Calculations on a nickel atom occupying an indium lattice site (Ni$_{\mathrm{In}}$) in cubic InP in F-43m with HSE06 yield a distance between Ni and its nearest neighbor P in the 0 charge state of 2.35 Å, a displacement of Ni from the lattice site in charge state 0 of 0.09 Å, a distance between Ni and its nearest neighbor P in the -1 charge state of 2.36 Å and a displacement of Ni from the lattice site in charge state -1 of 0.08 Å.